Q: What does WC give for a (110)-oriented InY2Zn surface [Fm-3m] (12.8 Å thick) (remark: doubtful: it includes the strain energy of another functional's geometry)?
A: The surface energy is 1.13 J/m^2.

Q: What does r²SCAN give for a (100)-oriented Al5AuPtSr surface [Imm2] (8.2 Å thick)?
A: The surface energy is 1.24 J/m^2.

Q: What does PBEsol give for a (001)-oriented CrNiP surface [Pnma] (10.0 Å thick) (remark: not the ground state; doubtful)?
A: The surface energy is 2.13 J/m^2.

Task: estimate the PBEsol result for a (100)-oriented Au3In8Pd2 surface [Cmmm] (9.2 Å thick).
Answer: surface energy 0.66 J/m^2

Q: What does PET-OMAD-S (machine-learned potential) give for a (100)-oriented Ag2Zr surface [I4/mmm] (5.3 Å thick)?
A: The surface energy is 1.72 J/m^2.

Task: estimate the vdW-DF-cx result for a (100)-oriented CaGe2NiSi surface [I4mm] (6.3 Å thick) (remark: doubtful: it includes the strain energy of another functional's geometry).
Answer: surface energy 1.09 J/m^2

Task: estimate the PET-OMat-S (machine-learned potential) result for a (10-11)-oriented HfSn4Ti6 surface [R-3m] (9.5 Å thick).
Answer: surface energy 1.49 J/m^2

Task: estimate the r2SCAN+SOC result for a (001)-oriented Pd4W surface [I4/m] (7.6 Å thick) (remark: doubtful: it includes the strain energy of another functional's geometry).
Answer: surface energy 2.26 J/m^2

Q: What does r²SCAN give for a (100)-oriented BiGa2O8Sb surface [Cmmm] (9.7 Å thick)?
A: The surface energy is 1.89 J/m^2.

Task: estimate the r²SCAN result for a (10-11)-oriented Rh3Ti surface [P63/mmc] (9.5 Å thick).
Answer: surface energy 2.58 J/m^2

Task: estimate the PBEsol result for a (100)-oriented Ni7Si3 surface [C2/m] (11.9 Å thick).
Answer: surface energy 2.18 J/m^2

Task: estimate the BLYP result for the (110) surface of Ta2Ru3IrAl2 [P4mm] (10.8 Å film) (remark: doubtful: it includes the strain energy of another functional's geometry).
Answer: surface energy 1.39 J/m^2

Task: estimate the r²SCAN result for a (100)-oriented CN5Nb2Ti4 surface [C2/m] (9.1 Å thick).
Answer: surface energy 2.66 J/m^2

Task: estimate the PBEsol result for the (10-11) surface of KCaBr3 [R-3] (12.5 Å film).
Answer: surface energy 0.23 J/m^2

Task: estimate the PET-OMAD-S (machine-learned potential) result for a (100)-oriented Cu2MgS4Si surface [I-42m] (13.4 Å thick).
Answer: surface energy 1.01 J/m^2

Task: estimate the PBEsol result for a (001)-oriented Ga12Mn surface [Im-3] (3.7 Å thick).
Answer: surface energy 0.81 J/m^2